{"compound": "bare non-crystalline InGaZnO4", "system": "O atom (bonded to C and Si; O-C 1.42 Å, O-Si 1.64 Å) of intact adsorbed Si(OEt)4, surface coverage 0.86 nm⁻²", "method": "r2SCAN ΔSCF on r2SCAN+rVV10 geometries", "remark": "not checked against measurements; one small patch, and a learned potential made the glass; at best metastable, as a reacted form is lower", "O 1s binding energy minus that of O attached to C and Si in gas-phase Si(OC2H5)4 [eV]": 0.06, "initial-state part of the O 1s shift (relative to O bonded to C and Si in gaseous Si(OEt)4) [eV]": 1.00, "final-state (screening) part of the O 1s shift (relative to O bonded to C and Si in gaseous Si(OEt)4) [eV]": -0.94}